At the GGA-PBEsol level, antiperovskite La$_3$InN in Pm$\bar{3}$m (+1.5% biaxial strain in the (001) plane) shows a calculated band gap E$_g$ of 0.00 eV. According to evGW0@r²SCAN, Ba3La4O9 in R3 has a calculated band gap E$_g$ of 4.50 eV. According to HSE, magnesium acetylide (MgC$_2$) in P4$_2$/mnm (+0.75% biaxial strain in the (110) plane) has a calculated band gap E$_g$ of 3.84 eV. According to HSE, ordered Sn$_{0.5}$Si$_{0.5}$O$_2$ in P312 (-3% biaxial strain in the (0001) plane) has a calculated band gap E$_g$ of 3.58 eV. At the evGW0@r²SCAN level, CdH12TeO9 in R3 (on the lattice of MgH12TeO9) shows a calculated band gap E$_g$ of 6.75 eV. According to r²SCAN, AlWTiHf$_2$N$_5$ in Imm2 (on the lattice of CrWTiHf2N5) has a calculated band gap E$_g$ of 0.00 eV. According to optB88-vdW, CBrN in I4mm (at 4 GPa) has a calculated band gap E$_g$ of 3.79 eV. According to r²SCAN, Ba$_4$Ta$_2$O$_9$ in P6$_3$/m has a calculated band gap E$_g$ of 4.59 eV.